Simulation summary

With r2SCAN + T-matrix and Boltzmann transport, we obtain for an interstitial Si atom in c-BN (q = +2, without phonon-carrier scattering) (remark: this method missed its lab check on dopants that give free carriers; the defect's scattering is probably a little low; rough, as it's largely extrapolated to long waves) a lattice thermal conductivity at 300 K for a defect concentration of 1 × 10²¹ cm⁻³ of 58.3 W/(m·K).

Calculations on interstitial Al in wurtzite GaN (P63mc) (charge +1, no free-carrier scattering, 1e20 defects/cm³, averaged over directions) with r2SCAN + T-matrix and Boltzmann transport (remark: this method missed its lab check on dopants that give free carriers; the defect's scattering is probably a little low) yield a lattice thermal conductivity at 300 K with defect scattering from force-constant changes only (defect mass neglected) of 84.9 W/(m·K).

Calculations on Pt on Ga's site in zinc-blende GaAs (F-43m) (charge +1, no free-carrier scattering, 1e20 defects/cm³) with r2SCAN + T-matrix and Boltzmann transport (remark: this method missed its lab check on dopants that give free carriers; the defect's scattering is probably a little low; rough, as its electronic state depends on the k-points; rough, as its distortion may be an artifact of one k-point; sensitive to a small gap between the defect's levels) yield a phonon thermal conductivity at 300 K with mean free paths limited to 20 nm by boundary scattering of 4.79 W/(m·K), a phonon thermal conductivity at 300 K with mean free paths limited to 100 nm by boundary scattering of 7.86 W/(m·K) and a phonon thermal conductivity at 300 K with mean free paths limited to 1000 nm by boundary scattering of 10.2 W/(m·K).

Calculations on substitutional Sn on the Se site in zinc-blende ZnSe (neutral defect with 2 unpaired electrons, concentration 1 × 10²⁰ cm⁻³) with r2SCAN + T-matrix and Boltzmann transport (remark: this method missed its lab check; leaves out scattering by the defect's spin or reorientation; rough, as its electronic state depends on the k-points; rough, as a distortion around the defect is nearly unstable) yield a phonon thermal conductivity at 300 K with mean free paths limited to 20 nm by boundary scattering of 3.13 W/(m·K), a phonon thermal conductivity at 300 K with mean free paths limited to 100 nm by boundary scattering of 5.07 W/(m·K) and a phonon thermal conductivity at 300 K with mean free paths limited to 1000 nm by boundary scattering of 6.60 W/(m·K).

With r2SCAN + T-matrix and Boltzmann transport, we obtain for substitutional Ta on the Al site in zinc-blende AlP (F-43m, cubic) (q = +2, without phonon-carrier scattering) (remark: this method missed its lab check on dopants that give free carriers; the defect's scattering is probably a little low) a phonon thermal conductivity at 300 K and a defect density of 1 × 10¹⁷ cm⁻³ of 105 W/(m·K), a lattice thermal conductivity at 300 K for a defect concentration of 1 × 10¹⁸ cm⁻³ of 97.4 W/(m·K), a κ_lat(300 K) at a defect concentration of 1×10¹⁹ cm⁻³ of 73.6 W/(m·K), a 300 K lattice thermal conductivity at a defect density of 1E20 cm-3 of 32.5 W/(m·K) and a lattice thermal conductivity at 300 K for a defect concentration of 1 × 10²¹ cm⁻³ of 9.12 W/(m·K).

With PBEsol (partly with r2SCAN force constants) + T-matrix and Boltzmann transport, we obtain for substitutional F on the Te site in ZnTe (F-43m, cubic) (charge state +1, off-center F, free-carrier scattering neglected, defect concentration 1×10²⁰ cm⁻³) (remark: the same calculation in r2SCAN missed its lab check on dopants that give free carriers; the defect's scattering is probably a little low) a lattice thermal conductivity at 300 K with defect scattering from force-constant changes only of 6.57 W/(m·K).

With HSE06 (partly with r2SCAN force constants) + T-matrix and Boltzmann transport, we obtain for substitutional B on the O site in zincite (ZnO) (charge state +3, off-site B (interstitial–vacancy-like), free-carrier scattering neglected, defect concentration 1×10²⁰ cm⁻³, directionally averaged) (remark: the same calculation in r2SCAN missed its lab check on dopants that give free carriers; the defect's scattering is probably a little low; from a small supercell, whose images affect the defect strongly; the force constants are rough) a lattice thermal conductivity at 300 K with defect scattering from force-constant changes only of 20.1 W/(m·K).

Calculations on substitutional Ba on the In site in ZnInGaO4 (R3m, rhombohedral) (modeled as ordered, q = -1 defects at 1E20/cm³, no phonon scattering by electrons or holes) with HSE06 (partly with r2SCAN force constants) + T-matrix and Boltzmann transport (remark: the same calculation in r2SCAN missed its lab check on dopants that give free carriers; the defect's scattering is probably a little low; the real, disordered material conducts heat much less well) yield a κ_lat perpendicular to c at 300 K of 22.2 W/(m·K) and a κL ∥ c at 300 K of 14.9 W/(m·K).